First-principles data

## orthorhombic Na8Bi2Se (space group Immm, No. 71)
r2SCAN+rVV10 results
field gradient Vzz (Bi): -14.0 ×10²¹ V/m²
field gradient's asymmetry (Bi): 0.06
quadrupole coupling size (Bi): 142 MHz
highest NQR line (Bi): 23.7 MHz
field gradient Vzz (Se): 6.03 ×10²¹ V/m²
field gradient's asymmetry (Se): 0.42

## hexagonal NbCrB4 (space group P6/mmm, No. 191)
DFT (r2SCAN) results
unscreened plasma energy of free electrons: 3.85 eV
least unscreened plasma energy over polarisations: 3.51 eV
plasmonic quality −ε1/ε2 at 633 nm: 0.31
sunlight absorbed by an opaque piece: 40 %
daylight through a 10 nm film: 24 %
mean interband ε2 from 800 to 2500 nm: 48